Simulation summary

KMnSbI6 in P312, (11-20) surface, 15.1 Å film by r2SCAN meta-GGA → γ_surf 0.12 J m⁻²
LiNbOsSn(110) slab in F-43m, no. 216, 13.4 Å thick by HISS (remark: doubtful: it includes the strain energy of another functional's geometry) → γ_surf 2.39 J m⁻²
UCuGa in P63/mmc, (10-10) surface, 4.0 Å film by HSE06 hybrid DFT (remark: doubtful: it includes the strain energy of another functional's geometry) → γ_surf 1.47 J m⁻²
Nb4Ru5Ir in P-1, (001) surface, 12.2 Å film by GGA-PBEsol → γ_surf 2.93 J m⁻²
Co2Ga2Sn(0001) slab in P-3m1, no. 164, 14.6 Å thick by DFT-LDA (remark: doubtful: it includes the strain energy of another functional's geometry) → γ_surf 1.73 J m⁻²
CoGe2 in C2/m, (100) surface, 10.8 Å film by HSE06 hybrid DFT (remark: doubtful: it includes the strain energy of another functional's geometry) → γ_surf 1.18 J m⁻²
Ce2N2Se(11-20) slab in P-3m1, no. 164, 7.8 Å thick by HSE06 hybrid DFT → γ_surf 0.98 J m⁻²
Sr2SnS3 in C2/c, (001) surface, 7.9 Å film by PET-OMat-S (machine-learned potential) → γ_surf 0.38 J m⁻²
ScHfAu4(010) slab in C2/m, no. 12, 7.0 Å thick by HSE12s (remark: doubtful: it includes the strain energy of another functional's geometry) → γ_surf 1.90 J m⁻²
Ru3Ir2Ni(11-20) slab in P3m1, no. 156, 4.0 Å thick by HSE06 hybrid DFT (remark: doubtful: it includes the strain energy of another functional's geometry) → γ_surf 3.17 J m⁻²
Sc6NiGa5(010) slab in Cmmm, no. 65, 13.9 Å thick by DFT-LDA (remark: doubtful: it includes the strain energy of another functional's geometry) → γ_surf 1.42 J m⁻²
MgLa2O4(110) slab in Cmce, no. 64, 10.0 Å thick by r2SCAN meta-GGA → γ_surf 1.40 J m⁻²
FeCo5(110) slab in P4/mmm, no. 123, 5.2 Å thick by HSE06 hybrid DFT (remark: doubtful: it includes the strain energy of another functional's geometry) → γ_surf 1.83 J m⁻²
TlAsTe2 in R3m, (11-20) surface, 6.2 Å film by GGA-PBEsol → γ_surf 0.34 J m⁻²
La4BBrCl4(010) slab in C2/m, no. 12, 8.2 Å thick by HSE06 hybrid DFT (remark: doubtful: it includes the strain energy of another functional's geometry) → γ_surf 0.61 J m⁻²
Pb2AuI7(100) slab in P-1, no. 2, 4.3 Å thick by GGA-PBEsol → γ_surf 0.10 J m⁻²
CdS(11-20) slab in R3m, no. 160, 10.3 Å thick by r2SCAN+D3(BJ) → γ_surf 0.57 J m⁻²
Y3PdIn2Al3 in P-62m, (10-10) surface, 12.3 Å film by HISS (remark: doubtful: it includes the strain energy of another functional's geometry) → γ_surf 1.30 J m⁻²
Nb3N2(10-11) slab in R-3c, no. 167, 6.5 Å thick by GGA-PBEsol → γ_surf 2.73 J m⁻²
BaPd2Sb2(100) slab in P4/nmm, no. 129, 7.1 Å thick by r2SCAN meta-GGA → γ_surf 0.72 J m⁻²
RbKPtTe2(100) slab in Imm2, no. 44, 4.0 Å thick by TM (remark: doubtful: it includes the strain energy of another functional's geometry) → γ_surf 0.59 J m⁻²
Al2BP3(100) slab in Imm2, no. 44, 9.0 Å thick by r2SCAN+D3(BJ) → γ_surf 1.13 J m⁻²
Ta3NbMn2(101) slab in P4/mmm, no. 123, 11.7 Å thick by HSE06 hybrid DFT (remark: doubtful: it includes the strain energy of another functional's geometry) → γ_surf 3.32 J m⁻²
Mo2Ru4CuAl(11-20) slab in R-3m, no. 166, 8.5 Å thick by r2SCAN meta-GGA → γ_surf 2.72 J m⁻²
Ti2NbPd8(100) slab in C2/m, no. 12, 13.2 Å thick by WC (remark: doubtful: it includes the strain energy of another functional's geometry) → γ_surf 2.21 J m⁻²
CaHOF in Pmn21, (100) surface, 7.0 Å film by r2SCAN+rVV10 → γ_surf 0.93 J m⁻²
ZrIrPtZn(100) slab in I-4m2, no. 119, 6.1 Å thick by PET-OMAD-S (machine-learned potential) → γ_surf 2.08 J m⁻²
HgZn4Te5(11-20) slab in R3m, no. 160, 6.5 Å thick by GGA-PBEsol → γ_surf 0.30 J m⁻²
RhCo8 in I4/mmm, (100) surface, 14.9 Å film by SevenNet-0 (machine-learned potential) → γ_surf 2.45 J m⁻²
NiBi4(101) slab in P4/nbm, no. 125, 9.0 Å thick by DFT-LDA (remark: doubtful: it includes the strain energy of another functional's geometry) → γ_surf 0.57 J m⁻²
Ca3PtAl3Sn2 in P-62m, (10-10) surface, 6.3 Å film by HSE06 hybrid DFT (remark: doubtful: it includes the strain energy of another functional's geometry) → γ_surf 0.94 J m⁻²
Cs2BeO2(010) slab in C2/m, no. 12, 11.7 Å thick by LAK (remark: doubtful: it includes the strain energy of another functional's geometry) → γ_surf 0.23 J m⁻²